[r²SCAN+rVV10//rev-vdW-DF2] reaction 1/2 [Cu(iPr-amd)]2(g) → Cu(s) + 1/2 HiPr-amd(g) + 1/2 CH3CH(CH3)NC(CH3)NC(CH3)CH3(g), HiPr-amd: N,N'-diisopropylacetamidine, iPr-amd: N,N'-diisopropylacetamidinate (remark: this method missed its lab check, putting depositions too far uphill): E_elec(products) − E_elec(reactants) = -0.15 eV, reaction free energy at 200 °C with each gas at 1 bar = -0.72 eV, reaction free energy at 300 °C with each gas at 1 bar = -0.83 eV, reaction free energy at 400 °C with each gas at 1 bar = -0.95 eV
[RPBE//rev-vdW-DF2] WOCl4(g) + 2 H2(g) → W(s) + 1/2 O2(g) + 4 HCl(g) (remark: this method missed its lab check, putting depositions too far uphill): E_elec(products) − E_elec(reactants) = 3.58 eV, reaction free energy at 200 °C with each gas at 1 bar = 2.50 eV, reaction free energy at 300 °C with each gas at 1 bar = 2.27 eV, reaction free energy at 400 °C with each gas at 1 bar = 2.05 eV